CH3CH2I adsorbed on the (110) face of molybdenum already covered with 2.3 cyclopentadienyl ligands per square nanometer, periodic surface cell of 1.75 square nanometres
functional: optB88-vdW//rev-vdW-DF2
remark: the same calculation in rev-vdW-DF2 missed its lab check on clean surfaces; the clean surface's cell may differ in width
change in adsorption energy from the clean surface (positive if weaker): 0.05 eV

O adatom on Ru(0001) precovered with 1.3 hexafluoroacetylacetonate per nm², 1.59 nm² cell, hfac: hexafluoroacetylacetonate
functional: rev-vdW-DF2
remark: this method missed its lab check on clean surfaces; the clean surface's cell may differ in width
change in adsorption energy from the clean surface (positive if weaker): -0.07 eV

Ir(EtCp)(cod) adsorbed on Ir(211) precovered with 7.7 NH per nm², 1.82 nm² cell, cod: 1,5-cyclooctadiene
functional: rev-vdW-DF2
remark: this method missed its lab check on clean surfaces; an adsorbed state may be short-lived; an adsorbate's ring lies on the surface, and has nearly left its metal; it binds differently on the clean surface
change in adsorption energy from the clean surface (positive if weaker): 3.28 eV